DFT results

## LiBa2Pt (R3m)
r²SCAN+rVV10 results
formation energy per atom: -0.47 eV/atom

## YCo5 (P6/mmm)
r²SCAN results
formation energy per atom: -0.08 eV/atom

## La2 Ru1 Si2 (C2/m, #12)
r²SCAN results
formation energy per atom: -0.79 eV/atom

## Cu2 La1 O2 Pu1 Se2 (P4mm, #99)
r²SCAN results
formation energy per atom: -2.10 eV/atom

## Cs3Np2O7 (P21/m)
r²SCAN results
formation energy per atom: -2.77 eV/atom

## Pb1 Po4 Sb2 (R-3m, #166)
r²SCAN+rVV10 results
formation energy per atom: -0.12 eV/atom

## A-type Sm2O3
r²SCAN results
formation energy per atom: -3.71 eV/atom
measured: Sm2O3 (phase not stated): formation enthalpy = -1823 kJ/mol (298 K)

## Li1 Te3 (P-3c1, #165)
r²SCAN+rVV10 results
formation energy per atom: -0.44 eV/atom

## Ni6 Ti1 Zr5 (C2/m, #12)
r²SCAN results
formation energy per atom: -0.40 eV/atom

## Bi2 P1 Sr6 (P21/c, #14)
r²SCAN+rVV10 results
formation energy per atom: -0.95 eV/atom

## lacunar spinel GaV4S8 (F-43m, #216)
r²SCAN0 results
formation energy per atom: -1.40 eV/atom

## RbFeMo2O8 (P-3m1)
LDA results
formation energy per atom: -2.07 eV/atom

## As1 Bi2 Sr5 (Pnma, #62)
r²SCAN+rVV10 results
formation energy per atom: -1.19 eV/atom

## ZnxRu1−xO (x = 0.875) (P63mc, #186), disordered solid solution
r²SCAN results
formation energy per atom: -1.40 eV/atom

## Ni2VGa (Fm-3m)
r²SCAN0 results
formation energy per atom: -0.47 eV/atom

## CePt2 (Fd-3m)
PBE0 results
formation energy per atom: -1.25 eV/atom

## C15 HfV2
PBE0 results
formation energy per atom: -0.14 eV/atom

## Ba4RhP (C2/m)
r²SCAN+rVV10 results
formation energy per atom: -0.60 eV/atom

## Ca2 Cl6 Cs3 (I4/mmm, #139)
r²SCAN+rVV10 results
formation energy per atom: -2.42 eV/atom

## N1 Ni1 Sr1 (P42/mmc, #131)
r²SCAN results
formation energy per atom: -0.64 eV/atom

## Cl3 Fr1 Mn1 O2 (Pcca, #54)
r²SCAN+U+rVV10 results
formation energy per atom: -1.30 eV/atom

## Ca1 O6 V2 (C2/m, #12)
r²SCAN0 results
formation energy per atom: -2.83 eV/atom
measured: formation enthalpy = -2330 kJ/mol (298 K)

## RbLiBiF6 (P-31c)
r²SCAN results
formation energy per atom: -2.61 eV/atom

## Ni1 Pt3 (P-6m2, #187)
r²SCAN results
formation energy per atom: -0.02 eV/atom

## F31 Sr7 Y6 (R3, #146)
r²SCAN results
formation energy per atom: -4.35 eV/atom

## rhombohedral Bi2Se3
PBE0 results
formation energy per atom: -0.39 eV/atom
measured: formation enthalpy = -140.2 kJ/mol, or -0.2906 eV/atom (298 K)

## Ga1 N1 Ti2 (P63/mmc, #194)
r²SCAN0 results
formation energy per atom: -1.32 eV/atom

## Ga2 N4 Sr5 (Cmce, #64)
r²SCAN results
formation energy per atom: -0.74 eV/atom

## A15 Ti3Ir (Pm-3n, #223)
r²SCAN0 results
formation energy per atom: -0.66 eV/atom

## CrSb2 (Pnnm)
optB86b-vdW results
formation energy per atom: 0.06 eV/atom

## beta-FeSe (P4/nmm, #129)
HSE06+D3 results
remark: D3 may have made this false; it relaxed far from the starting structure
formation energy per atom: -0.65 eV/atom
measured: formation enthalpy = -75.3 kJ/mol (298 K)

## Ba3PdBi (P21/m)
r²SCAN+rVV10 results
formation energy per atom: -0.76 eV/atom